DFT results

1. Li2VO(P2O7) (P21/c): r2SCAN+U distance to the next valence band of its spin 0.00 eV
2. NpPbS4Tl2 (P2/m): r2SCAN+rVV10 distance to the next valence band of its spin 0.46 eV
3. MgScCrS4 (Imma): r²SCAN distance to the next valence band of its spin 0.00 eV
4. F6Na2PuRb (R3): r²SCAN distance to the next valence band of its spin 0.14 eV
5. RbCoF3 (Cmcm): r2SCAN+U distance to the next valence band of its spin 0.00 eV, distance to the valence top of the other spin 0.11 eV
6. Br4CuKRb (P21/m): r2SCAN+rVV10 distance to the next valence band of its spin 0.00 eV
7. Fe2GaO4 (C2/c): r2SCAN+U distance to the next valence band of its spin 0.04 eV
8. CrO6TlW (P312): r2SCAN+U distance to the next valence band of its spin 0.03 eV